First-principles data

r2SCAN predicts that BaPtIn₃ [I4mm] has a coherence length without defects in r2SCAN of 1755 nm, a London penetration depth without defects in r2SCAN of 49 nm, a product of λ and the phonons' mean square energy of 47.1 meV² and a logarithmic mean energy of the phonons that couple in r2SCAN of 8.0 meV.
r2SCAN gives BaPtAl3 [I4mm] a coherence length without defects in r2SCAN of 684 nm, a London penetration depth without defects in r2SCAN of 50 nm, a product of λ and the phonons' mean square energy of 196 meV² and a logarithmic mean energy of the phonons that couple in r2SCAN of 14.5 meV.